cubic ordered In0.25Al0.75P (P-43m), Au in an interstitial position (Au_i), atomically ordered alloy, growth limit most favourable to defect formation, gold chemical potential of -0.06 eV measured from the element by r2SCAN with HSE06 band edges (remark: a lower state may be missing; not checked against measurements) -> formation energy at the VBM for charge state +2 1.30 eV, formation energy at the VBM for charge state +1 1.15 eV, formation energy at the VBM for charge state 0 2.92 eV, formation energy at the VBM for charge state -1 5.09 eV, defect formation energy with EF halfway between the VBM and CBM 2.35 eV